Calculated properties

We ran r2SCANh on S3 Sn1 Zn1 (#148) and found that its theoretical band-gap energy is 2.3 eV.

We ran r2SCAN+D4 on B2S2O9 (C2) and found that its ΔE_f is -1.8 eV/atom.

When Al1 B1 P2 (#115) (at 4 GPa) is calculated with DFT (LDA), the theoretical minimum vertical band gap is 0.480 eV.

When Al2 As3 In2 Sb1 (#25) is calculated with PET-OMat-S (machine-learned potential), the min. optical phonon freq. at Γ (imag. as negative) is 45.41 cm-1, the Tr(κ_L)/3 at 300 K is 12.87 W/(m·K) and the average lattice thermal conductivity of the isotopically pure crystal at 300 K is 12.93 W/(m·K).

We ran DFT-PBEsol on Ga1 Pd1 Sr1 (#187) and found that its ρ(300 K) is 27 micro-ohm cm.

When Cs2 Pb2 Se4 Sr1 (#12) is calculated with vdW-DF-cx, the electron effective mass is 0.36 m_e.

When HfP2 (P6/mmm) is calculated with PET-OMAD-S (machine-learned potential), the ΔE_f is -0.3 eV/atom.

When Ga3AlSbAs3 (Amm2) is calculated with DFT-PBEsol, the min. optical phonon freq. at Γ (imag. as negative) is 45.98 cm-1, the Tr(κ_L)/3 at 300 K is 21.59 W/(m·K) and the average lattice thermal conductivity of the isotopically pure crystal at 300 K is 21.91 W/(m·K).

We ran DFT-r2SCAN on Al4 Pt2 Ru1 (#166) (-2% uniaxial strain along [0001]) and found that its electronic density of states near the Fermi level (within about 0.2 eV) is 0.262 states/eV per atom, its energy difference ΔE with respect to the unstrained lattice is 4.891 meV/atom and its uniaxial tensile stress (negative in compression) is -5.302 GPa.

We ran DFT-PBEsol on Cd1 Hg1 Se4 Zn2 (#156) (at 2 GPa) and found that its atomic volume is 24 Å³ per atom.

We ran DFT (LDA) on Mg6 S5 Te1 (#8) (remark: doubtful: it includes the strain energy of another functional's geometry) and found that its energy of mixing ΔE_mix (reference states: MgTe and MgS, both in space group R3̄m) is 8.327 meV/atom.

We ran DFT-PBEsol on C1 Si3 Sn6 (#160) (remark: without LO-TO splitting) and found that its highest optical phonon frequency at Γ is 695 cm-1.